GGA-PBEsol run on substitutional Zn on the Al site at the Σ3 (111)[1-10] symmetric tilt grain boundary of CsCl-type NiAl, areal solute density 1/0.57 nm⁻² (remark: not checked against measurements) finished: segregation energy from a substitutional site in bulk NiAl (negative if bound) (most stable site) = 0.01 eV
GGA-PBEsol run on Mg substituting for Ni at the coincidence interface of NiAl(110) with O-terminated α-quartz SiO2(0001), one solute atom per 1.74 nm², matched at 15:8 surface cells, rotated by 30°, SiO2 strained by 2.9% and 0.8% (remark: not checked against measurements; an idealized interface, with no sites tried inside the SiO2; the partner has distorted; the solute relaxes over 1 Å off that site) finished: segregation energy from a substitutional site in bulk NiAl (negative if bound) (most stable site) = -3.17 eV